compound; space group; system; theory; remark; result
La3RhAl3Ge2; P31m; neutral Al-on-La antisite, 27-atom cell, from the pure elements; BEEF-vdW; doubtful: it includes the strain energy of another functional's geometry; formation enthalpy 2.1 eV
Al₃AuLa₃; C2/m; neutral v_{La} center (next to 5 Al, 4 Au and 2 La), relative to the pure elements, supercell of 42 atoms; r2SCAN; doubtful: it includes the strain energy of another functional's geometry; formation enthalpy 2.4 eV
LaSn; Cmcm; (001) facet, film thickness 13.2 Å; PBEsol; -; calculated bandgap energy 0.0 eV
As₂BaIrRu; -; (100) film, t ≈ 8 Å, outermost Ru atoms replaced with Rh; LDA; -; density of states within about 0.2 eV of the Fermi energy 0.561 states/eV per atom
In4Ga3AlP8; Cm; neutral Ga vacancy (site 1 of 2), 32-atom cell; DSH; doubtful: the moment doesn't fit the electron count, so bands are partly filled on this k-mesh; "calculated largest spacing between adjacent energy levels near the Fermi level 0.810 eV; calculated gap between the highest occupied and lowest unoccupied levels 0.000 eV; net μ_spin per cell 1.5 Bohr magnetons; highest spin magnetic moment among all atomic sites 0.338 Bohr magnetons"
LaRu2In2B; P4/mmm; neutral La vacancy, 24-atom cell; PBEsol; -; density of states within about 0.4 eV of the Fermi energy 0.492 states/eV per atom
BiC₂GaSc₄; P6̄m2; (112̄0) facet, film thickness 8.4 Å; HISS; -; calculated bandgap energy 0.0 eV
Ni₂PdSi₄; Cm; -; HSE06; doubtful: it includes the strain energy of another functional's geometry; ΔE_f -0.4 eV per atom
Hg₃SSe₂; Cmc2₁; -; PBEsol; -; K_0 54 GPa
CrO₄Sc; I4₁/amd; (110) facet, film thickness 4.8 Å; PBEsol; -; surface energy γ 0.7 J m-2
FeAlF6; R-3; neutral Al vacancy, 32-atom cell; mBEEF; -; "net μ_spin per cell 17 Bohr magnetons; highest spin magnetic moment among all atomic sites 4.333 Bohr magnetons"
Cl₂H₂MnO; Pnma; (100) facet, film thickness 4.4 Å; N12; -; net magnetization 0.8 μB per atom